| crystal | space group | system | method | result |
|---|---|---|---|---|
| FeSnPb2O6 | R-3 | R-3 order with 0% unlike pairs | rVV10 | density of states within about 0.4 eV of the Fermi energy 0.262 states/eV per atom; spin polarisation in the vicinity of the Fermi level -91.80 %; highest spin moment of any atom 1.603 μB |
| Be2CsI5 | C2, No. 5 | - | HSE12+SOC | theoretical smallest direct gap 5.040 eV; hole conductivity effective mass (directional harmonic mean) 0.748 m_0; isotropic shear modulus μ (Hill approximation) 5.20 GPa; Hill-averaged Young's modulus 12.80 GPa; Poisson's ratio from the Hill-averaged bulk and shear moduli 0.231; speed of sound (longitudinal, polycrystalline) 1.906 km/s |
| Pb2MgSe3 | Immm | +3% biaxial strain in the (001) plane, other dimensions held | DFT (r2SCAN) | electron effective mass m* 0.22 m_0 |
| SnCoO3 | R-3, No. 148 | - | TPSS | magnetic moment 0.60 μB per atom |